Computed values

Li6TaTe3SeI3 (R3, No. 146)
functional: HSE
calculated least direct gap: 2.85 eV

CdZnHf2N4 (P3m1)
functional: r2SCAN+rVV10
calculated least direct gap: 1.90 eV

CuSbTeS (P3m1, No. 156)
functional: HSE
calculated least direct gap: 1.37 eV
calculated band gap with spin-orbit coupling: 0.96 eV
density: 5.80 g/cm³
energy above competing phases: 66 meV/atom

half-Heusler FeZrTe
functional: HSE
calculated least direct gap: 2.56 eV